First-principles data

Calculations on a Ga dangling bond (backed by three As) with added F near the interface of Al2O3 on In0.5Ga0.5As(110) (0.8 Å into the In0.5Ga0.5As from interface 2, the lower (110) face of In0.5Ga0.5As against Al2O3) with hybrid DFT (HSE06) (remark: one site in one model; the site was built around H, so may be tight; a lower structure may be missing; a nearby site is lower; a lower state of another sort isn't counted; not checked against measurements) yield a binding energy (positive if bound) relative to interstitial F 8.0 Å into the In0.5Ga0.5As (Fermi level at the VBM of In0.5Ga0.5As) of 1.43 eV, a binding energy (positive if bound) relative to interstitial F 8.0 Å into the In0.5Ga0.5As (Fermi level at mid-gap of In0.5Ga0.5As) of 1.43 eV and a binding energy (positive if bound) relative to interstitial F 8.0 Å into the In0.5Ga0.5As (Fermi level at the CBM of In0.5Ga0.5As) of 1.43 eV.
Calculations on the aqueous wet-etch step in which two HF together break the Si-O bond of the SiO$_2$ model Si(OSiH$_3$)(OH)$_2$-OSiH$_3$ (3 further explicit waters, etchant at 1 mol/L, its parts already together, associative path) with ωB97M-V/C-PCM//B3LYP-D4 (remark: this method missed its lab check) yield a Gibbs free energy of the reactant complex relative to the separated reactants at 25 °C of 36.3 kJ/mol, a Gibbs free energy of the first transition state (Si-F bond formation and H transfer) relative to the separated reactants at 25 °C of 70.2 kJ/mol, a Gibbs free energy at 25 °C of adduct intermediate Int1 referenced to the infinitely separated reactants of 52.6 kJ/mol, a relative Gibbs energy of the adduct INT2 (25 °C, separated reactants as zero) of 44.4 kJ/mol, a free energy of the third transition state (Si-O bond breaking) with respect to the isolated reactants at 25 °C of 44.9 kJ/mol and a Gibbs energy ΔG of the post-reactive complex relative to the reactants at infinite separation (25 °C) of 17.2 kJ/mol.
Calculations on the reaction HF(g) → HF(surface, split or whole) on initially bare amorphous InGaZnO4, after adsorbing 6.0 HF per nm² (1.16 nm² cell) with r²SCAN+rVV10 (remark: not checked against measurements; a rebuilt layer, which a real surface needn't reach; one patch of a glass that a learned potential made) yield an avg. reaction energy, zero to current coverage of -1.78 eV and a coverage-averaged reaction energy, 3.4 nm⁻² → this coverage of -1.57 eV.
Calculations on HCN(ads) → CH(ads) + N(ads) on Ru(0001) with a preadsorbed CH density of 9.8 nm⁻² (1.02 nm² cell) with optB88-vdW//rev-vdW-DF2 (remark: the same calculation in rev-vdW-DF2 missed its lab check on clean surfaces' barriers; any barrier to entering the layer is left out) yield a transition-state level on the energy profile, with the gas-phase reactant as zero of -0.41 eV.
With HSE06 on r²SCAN+rVV10 geometries, we obtain for barium-doped HfO$_2$, antipolar orthorhombic phase (Pbca), 3.12% of cation sites doped, 1.56% of oxygen sites vacant as compensation (clamped to the polar phase's (001) plane at +3% biaxial strain, in its own lowest orientation, one quasi-random Hf31BaO63 cell) (remark: not checked against measurements) an energy difference from the polar Pca2_1 film, E − E$_{film}$(Pca2_1) of -23.9 meV per formula unit.
Calculations on dissociative electron capture by Se(SH) to form Se + SH⁻ in the gas phase with B2GP-PLYP-D3(BJ)//ωB97X-D3(BJ) (remark: not checked against measurements) yield a reaction threshold energy from thermochemistry at 0 K of 0.45 eV.
Calculations on the reaction MoO2Cl* → MoO2* + Cl* on Mo/N-terminated β-Mo2N(001) with optB88-vdW//rev-vdW-DF2 (remark: this method puts whole depositions too far uphill) yield a surface reaction energy ΔE, each adsorbate in its own cell of -0.34 eV.
With DFT (r2SCAN), we obtain for polar orthorhombic (space group No. 29) Hf$_{0.5}$Zr$_{0.5}$O$_2$ co-substituted with La (6.25% of cation sites) and Ce (3.12% of cation sites) plus compensating O-site vacancies (1.56% of O sites) (stress-free, one quasi-random Zr15Hf14La2CeO63 cell) (remark: not checked against measurements) a Hill bulk modulus, B$_H$ of 197 GPa and a shear modulus G (VRH) of 96 GPa.